First-principles data

[DFT-HSE06] La3Sn4Bi (I4/mcm): density of states N(E) averaged over approximately EF ± 0.4 eV = 0.464 states/eV per atom
[TM] Ca2MnPd9 (P4/mmm), neutral H in an interstitial position, supercell of 24 atoms: density of states N(E) averaged over approximately EF ± 0.4 eV = 0.740 states/eV per atom, near-EF spin polarization = -4.41 %, net μ_spin per cell = 9.267 Bohr magnetons, largest local spin magnetic moment μ_spin = 3.931 Bohr magnetons
[HISS] Ta2Ir5RuSi4 (I4/mmm) (remark: doubtful: the average over energy may be far from the value at the Fermi level itself, and can even change the other way): density of states N(E) averaged over approximately EF ± 0.4 eV = 0.205 states/eV per atom
[DFT-r2SCAN] MgFe6P4 (P-6m2) (remark: doubtful: the average over energy may be far from the value at the Fermi level itself, and can even change the other way): density of states N(E) averaged over approximately EF ± 0.4 eV = 0.856 states/eV per atom